First-principles data

r2SCAN meta-GGA gives Ta1 W1 (space group Cmm2) a N(E) within ~0.2 eV of EF of 0.715 states/eV per atom.

r2SCAN meta-GGA gives Al5 Ni1 (space group P-3m1) an elastic constant C33 of 196.5 GPa, an elastic constant C44 of 43.35 GPa, a Poisson's ratio from the Hill-averaged bulk and shear moduli of 0.317, a longitudinal wave speed cL in a polycrystal of 6.761 km/s, an aggregate shear-wave velocity VS of 3.501 km/s and a θD^el of 476.7 K.